Calculated properties

compound, system, method, remark, quadrupole coupling C_Q of ¹⁷O [MHz]
"InGaZnO4 (amorphous, quench rate = 270 K/ps)", "O atom (bonded to 2 In and 2 Zn; 3.22 Å from the defect) at interstitial H (charge -1; as H on metal; nearest metals Ga at 1.6 Å, Ga at 2.2 Å, In at 2.2 Å, Ga at 2.8 Å and Zn at 3.0 Å)", HSE06 on r²SCAN geometries, "such values missed their lab check; a learned potential made the glass; usually not the lowest form at this charge; the sign means little, as η is near 1", -1.74
amorphous In-Ga-Zn oxide (In:Ga:Zn = 10:1:1), "O atom (bonded to 2 In and 1 Ga at 1.79 to 2.17 Å), defect-free, quenched sample 2", LAK on r²SCAN geometries, such values missed their lab check; a learned potential made the glass, 5.01
amorphous In-Ga-Zn oxide (In:Ga:Zn = 5:1:6), "O atom (bonded to 2 In and 1 Zn; 3.27 Å from the defect) at interstitial H (charge +1; as a hydroxyl; nearest metals In at 2.5 Å, In at 2.7 Å, In at 2.7 Å, Zn at 2.8 Å and Zn at 3.0 Å)", HSE06 on r²SCAN geometries, such values missed their lab check; a learned potential made the glass, 2.83